Computed values

Ni2Co(PO4)2 (space group P21); r2SCAN+U; largest atomic moment: 2.60 μB; magnetisation: 0.00 T; lead of parallel spins over the best other order: -6 meV per magnetic atom
(121) CsNO₃ surface (space group No. 59); r2SCAN+rVV10; surface energy: 0.28 J/m²
KBaGa (space group P-3m1), (0001) surface; DFT (r2SCAN); work function: 2.24 eV
PrCrTeO₆ (space group No. 163); r2SCAN+U; free path beyond which half of the heat is carried at 300 K by the Boltzmann equation in r2SCAN+U: 22.6 nm; share of the heat-carrying phonons' scattering that is by four-phonon collisions at 300 K by the Boltzmann equation in r2SCAN+U: 4.3 %
alpha-Ga₄GeO₈; DFT (r2SCAN); lattice thermal conductivity along a at 300 K by the Boltzmann equation in r2SCAN: 9.35 W/(m K); lattice thermal conductivity along b at 300 K by the Boltzmann equation in r2SCAN: 22.59 W/(m K); lattice thermal conductivity along c at 300 K by the Boltzmann equation in r2SCAN: 12.29 W/(m K); free path beyond which half of the heat is carried at 300 K by the Boltzmann equation in r2SCAN: 56.4 nm; mean lattice thermal conductivity with one isotope of each element at 300 K by the Boltzmann equation in r2SCAN: 15.22 W/(m K); share of the heat-carrying phonons' scattering that is by four-phonon collisions at 300 K by the Boltzmann equation in r2SCAN: 4.2 %
Li₅ReN₄ (space group No. 59); r2SCANh, of the electrons alone, at long wavelengths; birefringence: 0.113; refractive index: 2.000
ordered Ge₀.₁₂₅Si₀.₈₇₅ (space group No. 215); r2SCAN, of the electrons alone, at long wavelengths; birefringence: 0.000; refractive index: 3.470
HfNF (space group No. 14); DFT (r2SCAN); lattice thermal conductivity along a at 300 K by the Boltzmann equation in r2SCAN: 3.56 W/(m K); lattice thermal conductivity along b at 300 K by the Boltzmann equation in r2SCAN: 6.52 W/(m K); lattice thermal conductivity along c at 300 K by the Boltzmann equation in r2SCAN: 8.09 W/(m K); free path beyond which half of the heat is carried at 300 K by the Boltzmann equation in r2SCAN: 7.8 nm; mean lattice thermal conductivity with one isotope of each element at 300 K by the Boltzmann equation in r2SCAN: 6.10 W/(m K); share of the heat-carrying phonons' scattering that is by four-phonon collisions at 300 K by the Boltzmann equation in r2SCAN: 9.1 %